We ran r2SCAN on W_{Mo} in MgMo2Si2 (space group P4/mbm, no. 127) (1 in 12) and found that its a-axis length is 6.605 Å, its unit-cell parameter c is 3.324 Å, its average distance from the impurity site to the 6 nearest atoms is 2.562 Å and its ΔV/V (per-atom volumes) is -0.006 %.
We ran r2SCAN on Pb_{Si} in Ti3C2Si MAX phase (1 in 8) and found that its DOS within ~0.4 eV of E_F is 0.304 states/eV per atom.
When Cs2PbPdCl6 (space group Fm-3m) is calculated with r2SCAN, the a-axis length is 10.60 Å.
When SrGeN2 (001) (space group P21/c, no. 14) (5.2 Å film) is calculated with r2SCAN+SOC, the conduction band minimum below the vacuum level is 1.67 eV.